At the HSE level, a LaPdSb$_2$(100) slab (space group P4/nmm) (slab thickness = 4.5 Å) (remark: doubtful: it includes the strain energy of another functional's geometry) shows a specific surface energy of 0.8 J m-2.

At the GGA-PBEsol level, a CeCoGe$_3$(100) slab (space group I4mm) (slab thickness = 6.4 Å) shows a specific surface energy of 1.3 J m-2.

According to HSE, a neutral Ge vacancy in Zn2GeTe4 (space group I-42m) (35-atom cell) has a calculated widest DOS gap near the Fermi level E$_F$ of 1.524 eV and a calculated HOMO-LUMO energy gap ΔE$_{HL}$ of 1.524 eV.

At the r²SCAN level, the (001) surface of CoSeS (space group P213) (8.3 Å film) shows a workfunction of 4.8 eV.

According to GGA-PBEsol, a Ta$_3$WMo(010) slab (space group C2/m) (slab thickness = 9.1 Å) has a workfunction of 4.8 eV.

At the r²SCAN+D3(BJ)-ATM level, a neutral vacant W site in Ti$_3$WAl$_2$ (space group P4/mmm) (supercell of 24 atoms) shows a density of electronic states g(E) within roughly 0.4 eV on either side of the Fermi level of 0.750 states/eV per atom.

At the HSE level, Bi on the Sn site in HfSnO$_4$ (space group Cmmm) (1 of 8 replaced) shows a calculated widest DOS gap near the Fermi level E$_F$ of 1.483 eV, a calculated HOMO-LUMO energy gap ΔE$_{HL}$ of 0.792 eV, a M$_{tot}$ per cell of 1 Bohr magnetons and a largest single-site spin moment (m$_{max}$) of 0.226 Bohr magnetons.

At the r²SCAN level, K$_2$LiCrF$_6$ (space group Fm$\bar{3}$m) shows a length of lattice vector a of 7.926 Å.